DFT results

SrTl (110)/Cu3TaSe4 (110) by r2SCAN+rVV10 (remark: this method failed a lab check: work of separation) → work of separation 1.05 J m⁻²
Li2Te (110)/Gd2O3 (110) by r2SCAN+rVV10 → work of separation 0.94 J m⁻², closest atomic contact across the interface 1.81 Å, interface dipole barrier 1.78 eV